Calculated properties

tetragonal Sc3Ir2Cu (space group P4/mmm, No. 123), neutral iridium-on-scandium antisite defect (Ir(Sc)) (14-fold site), periodic cell with 24 atoms
functional: SOGGA
average DOS within approximately ±0.4 eV of the Fermi level: 0.491 states/eV per atom